Compound; System; Functional; Remark; Result
TiN(111), with a full layer of O in the places of the next N, and H on one O in three, carrying the product of O-H* + RuO4 → O* and (RuO4·H)*; reaction RuO3(OH)* + H2 → RuHO3* + H2O, supercell area of 0.93 nm²; r²SCAN+rVV10; "not checked against measurements; a higher saddle may lie on the way; the reference surface relaxed to a lower form"; E_TS − E(separated reactants) 0.01 eV
bare Mo(110); "reaction MoO2(acac)2 → MoO2(acac)2* (between the inhibitors; MoO2(acac)2 = bis(acetylacetonato)dioxomolybdenum) at a full inhibitor layer of bis(dimethylamino)dimethylsilane (bound by SiMe2(NMe2)2 → SiC6H17N2* + ½ H2; 2.0 per nm²), 1.54 nm² cell"; r²SCAN+rVV10; "not checked against measurements; the inhibitors move aside, over an unknown barrier; the top may be a constrained point on the way into the layer"; E_TS − E(separated reactants) -0.10 eV
a-MgSiO3; reaction Mg-O + H2O → Mg-OH + H-O of one molecule with one Mg-O bond, single representative site, r(Mg–O) = 1.99 Å, 5 O on the attacked Mg, 1 Si + 2 Mg on the leaving O, angles to the bond 121°/145°; r²SCAN on r²SCAN+rVV10 geometries; "barely checked against measurements; a learned potential made the glass; other bonds change too; probably about 0.2 eV too low, to judge by coupled cluster on molecules; the search is unsure in glasses with a metal; the attacked bond doesn't fully break; the product is barely a minimum"; energy of the transition state with respect to the separated reactants (free molecule and glass) 0.67 eV
α-cristobalite SiO2(101) with 4.9 single silanols per nm²; "reaction O-Zr(C5H5)(NMe2)2* + H → O-Zr(C5H5)(NMe2)* + HNMe2 (ligand's removal by a hydrogen atom; following O-H* + ZrCp(NMe2)3 → O-Zr(C5H5)(NMe2)2* + HNMe2; the grafted Zr is bonded to one O of the surface), 1.63 nm² cell"; rev-vdW-DF2//r²SCAN+rVV10; not checked against measurements; saddle-point energy relative to the separated reactants -0.53 eV
bare ruthenium(0001); "reaction HfCp(NMe2)3 → C11H22HfN3* + H* (by C-H scission; HfCp(NMe2)3 = (cyclopentadienyl)tris(dimethylamido)hafnium) at a full inhibitor layer of CF3COOH (bound by CF3COOH → C2O2F3* + ½ H2; 6.3 per nm²), supercell area of 1.57 nm²"; r²SCAN+rVV10; "not checked against measurements; from a constrained structure, not a true saddle; the inhibitors move aside, over an unknown barrier"; "E_TS − E(separated reactants) 3.99 eV; ΔE_TS, inhibited minus uninhibited surface, each at its best site 7.05 eV"
amorphous Al2O3 with 7.2 OH/nm²; "reaction O-H* + AlMe3 → O-AlMe2* + CH4 (AlMe3 = trimethylaluminium) at a full inhibitor layer of (dimethylamino)trimethylsilane (bound by SiMe3(NMe2) + H* → SiC3H9* + C2H7N; 2.7 per nm²), supercell area of 1.11 nm²"; r²SCAN+rVV10; "not checked against measurements; one patch of a glass that a learned potential made; the slab has a lower form"; "E_TS − E(separated reactants) -0.33 eV; activation barrier relative to the adsorbed state 0.57 eV; ΔE_TS, inhibited minus uninhibited surface, each at its best site 1.20 eV; reaction energy to the adsorbed products, relative to the separated reactants -2.44 eV; reaction energy from the separated reactants to the separated products -2.28 eV"
bare W(110); "reaction Hf(OtBu)4 → C16H35HfO4* + H* (by C-H scission; Hf(OtBu)4 = tetrakis(tert-butoxo)hafnium) at a full inhibitor layer of (dimethylamino)trimethylsilane (bound by SiMe3(NMe2) → SiC5H14N* + ½ H2; 2.0 per nm²), 1.48 nm² cell"; r²SCAN+rVV10; not checked against measurements; "E_TS − E(separated reactants) 0.98 eV; activation barrier relative to the adsorbed state 1.76 eV; ΔE_TS, inhibited minus uninhibited surface, each at its best site 3.89 eV; reaction energy to the adsorbed products, relative to the separated reactants -0.35 eV"
amorphous HfO2 with 6.7 OH/nm²; reaction TiCl4 → TiCl3* + Cl*, supercell area of 1.19 nm²; optB88-vdW//r²SCAN+rVV10; "r2SCAN+rVV10 missed its lab check on barriers; a lower path may exist; a proton moves first, over the path's highest saddle; one patch of a glass that a learned potential made; other bonds change too"; transition-state energy (relative to the separated reactants, after a proton's move) -1.37 eV
bare copper(111); "reaction SiH2I2 → SiHI2* + H* at a full inhibitor layer of aniline (bound by aniline → C6H6N* + ½ H2; 5.4 per nm²), less one molecule per cell,, supercell area of 1.48 nm²"; rev-vdW-DF2//r²SCAN+rVV10; "not checked against measurements; the top may be a constrained point on the way into the layer"; "E_TS − E(separated reactants) 0.30 eV; ΔE_TS, inhibited minus uninhibited surface, each at its best site 1.07 eV"
bare platinum(111); "reaction MoO2Cl2 → MoO2Cl* + Cl* at a full inhibitor layer of (dimethylamino)trimethylsilane (bound by SiMe3(NMe2) → SiC5H14N* + ½ H2; 1.8 per nm²), supercell area of 1.67 nm²"; optB88-vdW//r²SCAN+rVV10; not checked against measurements; "E_TS − E(separated reactants) -0.78 eV; ΔE_TS, inhibited minus uninhibited surface, each at its best site 0.32 eV; reaction energy to the adsorbed products, relative to the separated reactants -0.86 eV"
a-ZrO2; reaction Zr-O + H2 → Zr-H + H-O of one molecule with one Zr-O bond, attack on Zr bonded to 6 O, cleaving one typical 2.13 Å bond to O that links 3 Zr, at 110° and 143° to that bond; r²SCAN on r²SCAN+rVV10 geometries; "barely checked against measurements; a learned potential made the glass; other bonds change too; probably about 0.2 eV too low, to judge by coupled cluster on molecules; the search is unsure in glasses with a metal; the attacked bond doesn't fully break"; "energy of the transition state with respect to the separated reactants (free molecule and glass) 2.31 eV; E_TS − E(lowest state of the molecule beside the bond) 0.70 eV"
native-oxide model for ruthenium consisting of a disordered RuO2 layer on Ru(0001) with 3.8 OH per square nanometre; "reaction O-H* + Hf(NMe2)4 → O-Hf(NMe2)3* + HNMe2 (Hf(NMe2)4 = tetrakis(dimethylamido)hafnium) at a full inhibitor layer of acetic acid (bound by AcOH + OH* → C2H3O2* + H2O; 3.8 per nm²), less one molecule per cell,, supercell area of 1.57 nm²"; r²SCAN+rVV10; "not checked against measurements; from a constrained structure, not a true saddle; one patch of a glass that a learned potential made; other bonds change too; the reference layer relaxed to a lower form"; "E_TS − E(separated reactants) -2.50 eV; ΔE_TS, inhibited minus uninhibited surface, each at its best site 0.83 eV"
OH-covered Cu2O(100) (5.6 bridging OH per nm²), a model for native Cu oxide; "reaction Hf(NMe2)4 → Hf(NMe2)3* + NMe2* (Hf(NMe2)4 = tetrakis(dimethylamido)hafnium) at a full inhibitor layer of butylphosphonic acid (bound by BuPO3H2 + OH* → PC4H10O3* + H2O; 5.6 per nm²), less one molecule per cell,, supercell area of 1.43 nm²"; r²SCAN+rVV10; "not checked against measurements; from a constrained structure, not a true saddle; the reference layer relaxed to a lower form"; "E_TS − E(separated reactants) 6.64 eV; activation barrier relative to the adsorbed state 7.36 eV"
glassy SiO_x at x = 1.5 (Si44O66 structural model); reaction Si-Si + NH3 → Si-NH2 + H-Si of one molecule with one Si-Si bond, avg. over 3 typical bond sites; r²SCAN+rVV10; "barely checked against measurements; the glass is a bond-switching model; probably about 0.2 eV too low, to judge by coupled cluster on molecules; many such bonds gave no path"; energy of the transition state with respect to the separated reactants (free molecule and glass) 2.53 eV
bare C54-TiSi2(001); "reaction Hf(NMe2)4 → C8H23HfN4* + H* (by C-H scission; Hf(NMe2)4 = tetrakis(dimethylamido)hafnium) at a full inhibitor layer of bis(dimethylamino)dimethylsilane (bound by SiMe2(NMe2)2 → SiC4H12N* + C2H6N*; 1.3 per nm²), 1.57 nm² cell"; r²SCAN+rVV10; "not checked against measurements; the slab has a lower form"; "E_TS − E(separated reactants) 0.93 eV; activation barrier relative to the adsorbed state 1.62 eV; ΔE_TS, inhibited minus uninhibited surface, each at its best site 3.39 eV"
amorphous Si2N2O with surface coverages of 1.7 nm⁻² for NH2, 3.4 nm⁻² for OH and 3.4 nm⁻² for NH; "reaction O-[C3H9Si]* + MoCl5 → O-MoCl4* + [C3H9Si]Cl at a full inhibitor layer of (dimethylamino)trimethylsilane (bound by SiMe3(NMe2) + H* → SiC3H9* + C2H7N; 2.5 per nm²), supercell area of 1.18 nm²"; optB88-vdW//r²SCAN+rVV10; "not checked against measurements; from a constrained structure, not a true saddle; its edge-sharing tetrahedra may be unusually reactive; one patch of a glass that a learned potential made; the slab has a lower form"; "E_TS − E(separated reactants) 1.27 eV; activation barrier relative to the adsorbed state 2.02 eV"
a-SiO2 (1 OH per 6 Si, Si36O75H6 supercell); reaction Si-OH + H2O → Si-OH + H2O of one molecule with one Si-OH bond, attack at Si 4-fold coordinated by O, leaving O linked to 1 H and 1 Si with a 116° bond angle, one 1.62 Å bond chosen for low product energy; r²SCAN on r²SCAN+rVV10 geometries; "barely checked against measurements; the glass is a bond-switching model; probably about 0.2 eV too low, to judge by coupled cluster on molecules; leaves out any barrier to the bond's final parting"; "energy of the transition state with respect to the separated reactants (free molecule and glass) 1.04 eV; E_TS − E(lowest state of the molecule beside the bond) 0.92 eV"
hydrogenated amorphous silicon carbide (SiC:H) with 42% H (modelled as Si40C44H60); reaction Si-H + HF → Si-F + H2 of one molecule with one Si-H bond, at one 1.51 Å bond picked as typical, with the attacked Si bonded to 1 H and 3 C, and the leaving H to 1 Si; r²SCAN+rVV10; "barely checked against measurements; the glass is a bond-switching model; probably about 0.2 eV too low, to judge by coupled cluster on molecules"; "energy of the transition state with respect to the separated reactants (free molecule and glass) 1.22 eV; E_TS − E(lowest state of the molecule beside the bond) 1.59 eV"
a-MoO3 surface (4.1 OH nm⁻²) representing the native oxide of molybdenum; "reaction Hf(NMe2)4 → Hf(NMe2)3* + NMe2* (Hf(NMe2)4 = tetrakis(dimethylamido)hafnium) at a full inhibitor layer of ethanol (bound by EtOH + OH* → C2H5O* + H2O; 3.4 per nm²), less one molecule per cell,, supercell area of 1.46 nm²"; rev-vdW-DF2//r²SCAN+rVV10; "not checked against measurements; from a constrained structure, not a true saddle; one patch of a glass that a learned potential made"; "E_TS − E(separated reactants) -1.48 eV; ΔE_TS, inhibited minus uninhibited surface, each at its best site -0.40 eV"
amorphous Si3N4 film surface with NH2 and NH site densities of 4.3 and 4.3 nm⁻², respectively; "reaction N-H* + HfCp(NMe2)3 → N-Hf(C5H5)(NMe2)2* + HNMe2 (HfCp(NMe2)3 = (cyclopentadienyl)tris(dimethylamido)hafnium) at a full inhibitor layer of acetic acid (bound by AcOH + NH2* → C2H3O2* + NH3; 4.3 per nm²), less one molecule per cell,, supercell area of 1.16 nm²"; rev-vdW-DF2//r²SCAN+rVV10; "not checked against measurements; its edge-sharing tetrahedra may be unusually reactive; one patch of a glass that a learned potential made; the slab has a lower form"; "E_TS − E(separated reactants) 0.68 eV; activation barrier relative to the adsorbed state 1.41 eV; ΔE_TS, inhibited minus uninhibited surface, each at its best site 0.99 eV; reaction energy to the adsorbed products, relative to the separated reactants 0.18 eV; reaction energy from the separated reactants to the separated products -0.67 eV"
bare WC(0001), ending in W; reaction SiMe3(NMe2) → SiMe3* + NMe2* (SiMe3(NMe2) = (dimethylamino)trimethylsilane), supercell area of 0.88 nm²; RPBE//r²SCAN+rVV10; "r2SCAN+rVV10 missed its lab check on barriers; a higher saddle may lie on the way; an unconfirmed saddle"; E_TS − E(separated reactants) 1.52 eV